Simulation summary

HSE06 ΔSCF on r2SCAN+rVV10 geometries predicts that a C atom (bonded to 2 H and C, and to O of the surface) of intact adsorbed C2H4 on bare monoclinic HfO2(001) (coverage 0.95 per nm²) (remark: its lab check passed, but had no case like this; the surface is metastable, as it has a lower form; a bond of the surface opens) has a binding energy E_b of the carbon 1s level with respect to the vacuum level of the surface without adsorbates (calibrated to one measured line) of 291.51 eV. HSE06 ΔSCF on r2SCAN+rVV10 geometries gives a C atom (in C2H7GaN; bonded to 2 H, C and Ga) of the adsorbed product of the step O-GaEt2* + NH3 → O-GaEt(NH2)* + C2H6 (earlier: GaEt3 binds at O-H and loses Et as C2H6) on α-cristobalite SiO₂(101) surface with 4.9 single silanol groups per nm² (surface concentration Γ = 0.61 nm⁻²) (remark: its lab check passed, but had no case like this; the product may have lower forms) a binding energy E_b of the carbon 1s level with respect to the vacuum level of the surface without adsorbates (calibrated to one measured line) of 289.98 eV. r2SCAN ΔSCF on r2SCAN+rVV10 geometries predicts that a C atom (in a molecule with no bond to the surface; bonded to 3 H and O; 3.7 Å above the adsorbate-free surface's top heavy atom; one of 3 alike) of intact adsorbed Hf(OMe)4 on ruthenium (0001) bearing a complete H adlayer in the fcc positions (surface concentration Γ = 0.99 nm⁻²) (remark: its lab check passed, but had no case like this; the hole is probably overscreened in this small cell) has a C 1s BE (vs. E_F, one-point calibration to experiment) of 285.97 eV.